Computed values

Formula & Functional & Au-C distance (centre to ligand) [Å] & Au-N distance (centre to ligand) [Å] & Intrinsic atomic orbital charge on the central Au [e] & Bader charge on the central Au [e] \\
\hline
gaseous AuMe(NMe3) & PBE0-D3(BJ) & 2.012 & 2.182 & 0.22 & 0.05 \\